Computed values

Q: What does HSE06 hybrid DFT give for a boron–nitrogen defect pair (B_N–N_B) in h-boron nitride (P6_3/mmc) (at the measured lattice, charge -1, spin 1/2, about C1 symmetry, nucleus: B with 3 N at 1.41 to 1.43 Å, 2.37 Å from the atom with the most spin) (remark: this charge is never the stable one; in a test radical the isotropic part was over 25% off the all-electron value)?
A: The isotropic hyperfine parameter a for ¹¹B is 2.61 MHz and the A_dip(¹¹B) (A∥ = A_iso + 2A_dip) is 2.05 MHz.